## a free-standing (010) film of 6 cation layers cut from polar orthorhombic (Pca21) Hf0.5Zr0.5O2, polar axis c, Hf and Zr in alternate planes, 2×1 cell, bare, doped with 2 La for Hf and 1 O vacancy per 53 Å² cell, dopants in the second cation layer
LDA on r2SCAN+rVV10 geometries results
remark: the same calculation in r2SCAN+rVV10 missed its lab check; includes a move of the O vacancy to the surface; the doped film is only metastable with the dopants in the middle
relative energy of La at this site vs. the film center (negative if more stable here): 0.036 eV per La